First-principles data

We ran r²SCAN on Sc2YGaN4 [C2/m] and found that its formation energy is -1.52 eV per atom.